Simulation summary

Task: estimate the DFT-r2SCAN result for H_i in amorphous InGaZnO4 generated with a cooling rate of 3 K/ps (charge -1, as a hydroxyl whose O is bonded to Ga at 1.96 Å, In at 2.40 Å, In at 2.53 Å, In at 2.57 Å, with the next O 1.47 Å from H) (remark: a learned potential made the glass; this method's wavenumbers just missed their lab check).
Answer: harmonic O-H stretch wavenumber 2501 cm-1, O-H bond length 1.026 Å and Bader charge of H 0.62 e